Simulation summary

When SrSO4 (strontium sulphate) in P21/c (temperature: 300 K) is calculated with r²SCAN, the frequency below which heat is carried (50%) is 55 cm-1 and the frequency below which heat is carried (90%) is 157 cm-1.
When K2PdCl4 (potassium palladium(II) chloride) in P4/mmm (temperature: 300 K) is calculated with r2SCAN+rVV10, the frequency below which heat is carried (50%) is 37 cm-1 and the frequency below which heat is carried (90%) is 111 cm-1.
When MnO2 in I4/m (at 600 K) is calculated with r2SCAN+U, the frequency below which heat is carried (50%) is 113 cm-1 and the frequency below which heat is carried (90%) is 283 cm-1.
We ran r²SCAN on Hf1 O6 Sn1 Ti1 in P42nm (temperature: 300 K) and found that its frequency below which heat is carried (50%) is 63 cm-1 and its frequency below which heat is carried (90%) is 207 cm-1.
When Cu2 Ge1 Se4 Sr1 in Ama2 (temperature: 300 K) is calculated with r²SCAN, the frequency below which heat is carried (50%) is 30 cm-1 and the frequency below which heat is carried (90%) is 62 cm-1.
We ran r2SCAN+U on MgMo2O4 in Fd-3m (at 600 K) and found that its frequency below which heat is carried (50%) is 71 cm-1 and its frequency below which heat is carried (90%) is 159 cm-1.
We ran r²SCAN on Ho2O2(SO4) (holmium oxysulfate) in C2/c (temperature: 300 K) and found that its frequency below which heat is carried (50%) is 76 cm-1 and its frequency below which heat is carried (90%) is 377 cm-1.
We ran r2SCAN+rVV10 on Hg1 K4 Sb2 in R-3m (temperature: 300 K) and found that its frequency below which heat is carried (50%) is 23 cm-1 and its frequency below which heat is carried (90%) is 53 cm-1.
We ran r²SCAN on Ba2 F2 Fe2 O1 S2 in I4/mmm (temperature: 300 K) and found that its frequency below which heat is carried (50%) is 51 cm-1 and its frequency below which heat is carried (90%) is 204 cm-1.
When C1 Ca1 O5 Te1 in Pbca (temperature: 600 K) is calculated with r²SCAN, the frequency below which heat is carried (50%) is 47 cm-1 and the frequency below which heat is carried (90%) is 173 cm-1.
We ran r2SCAN+rVV10 on Al1 Ga1 Sb2 in P-4m2 (temperature: 300 K) and found that its frequency below which heat is carried (50%) is 36 cm-1 and its frequency below which heat is carried (90%) is 77 cm-1.
When O6 Rh1 Sc1 Sr3 in R-3c (temperature: 600 K) is calculated with r²SCAN, the frequency below which heat is carried (50%) is 87 cm-1 and the frequency below which heat is carried (90%) is 286 cm-1.
We ran r2SCAN+rVV10 on As2 Br12 Cs5 in R-3m (temperature: 300 K) and found that its frequency below which heat is carried (50%) is 18 cm-1 and its frequency below which heat is carried (90%) is 57 cm-1.
When O7 Sc1 Si2 Y1 in C2 (temperature: 600 K) is calculated with r²SCAN, the frequency below which heat is carried (50%) is 79 cm-1 and the frequency below which heat is carried (90%) is 354 cm-1.
When TaTe4 (tantalum tetratelluride) in P4/ncc (temperature: 600 K) is calculated with r2SCAN+rVV10, the frequency below which heat is carried (50%) is 27 cm-1 and the frequency below which heat is carried (90%) is 57 cm-1.
We ran r²SCAN on Mg3TeO6 (magnesium orthotellurate) in R3 (temperature: 300 K) and found that its frequency below which heat is carried (50%) is 87 cm-1 and its frequency below which heat is carried (90%) is 179 cm-1.